DFT results

When Ta in an interstitial position in beta-Si3N4 (P63/m) (charge 0, spin 1/2, about S6 symmetry, nucleus: N with 3 Si at 1.72 to 1.74 Å, 3.34 Å from the atom with the most spin, mean of 6 alike) is calculated with r²SCAN on HSE06 geometries, the e²Qq/h (¹⁴N) is -2.28 MHz and the Voronoi spin population of the atom is 0.021 electrons.
We ran r²SCAN on HSE06 geometries on B on Al's site next to a vacancy of Al in wurtzite AlN (P63mc) (charge -2, spin 1/2, about C1 symmetry, nucleus: N with 4 Al at 1.88 to 1.90 Å, 2.91 Å from the atom with the most spin) and found that its e²Qq/h (¹⁴N) is -0.07 MHz and its Voronoi spin population of the atom is 0.024 electrons.
When Ga on the N site in hexagonal GaN (charge +3, spin 1/2, about Cs symmetry, nucleus: N with 4 Ga at 1.89 to 1.97 Å, 4.21 Å from the atom with the most spin) is calculated with r²SCAN on HSE06 geometries (remark: this charge is never the stable one), the e²Qq/h (¹⁴N) is 0.56 MHz and the Voronoi spin population of the atom is 0.015 electrons.